{"compound": "α-cristobalite SiO2(101) with a single-silanol surface concentration of 4.9 × 10¹⁴ cm⁻²", "system": "reaction O-Ge(OEt)3* + H2O → O-Ge(OH)(OEt)2* + EtOH (co-reactant's ligand exchange; following O-H* + Ge(OEt)4 → O-Ge(OEt)3* + EtOH; the grafted Ge is bonded to one O of the surface), 1.63 nm² surface cell", "method": "r2SCAN+rVV10", "final-state Ge–O bond length (new bond) [Å]": 1.76, "final-state H–O bond length (new bond) [Å]": 0.98}